Q: What does derived from r2SCAN and from AFQMC on cohesion (with the RPA's size correction) give for SrAg2Se2 (P-3m1)?
A: The cohesive energy by AFQMC per volume is 0.141 eV/Å³.

Q: What does derived from r2SCAN and from AFQMC on cohesion (with the RPA's size correction) give for RuSi$_4$P$_4$ (P1)?
A: The cohesive energy by AFQMC per volume is 0.2876 eV/Å³.

Q: What does derived from r2SCAN and from AFQMC on cohesion (with the RPA's size correction) give for NaBC (P6$_3$/mmc)?
A: The cohesive energy by AFQMC per volume is 0.5245 eV/Å³.

Task: estimate the derived from r2SCAN and from AFQMC on cohesion (with the RPA's size correction) result for MgAl$_2$GeN$_4$ (Pmn2$_1$).
Answer: cohesive energy by AFQMC per volume 0.472 eV/Å³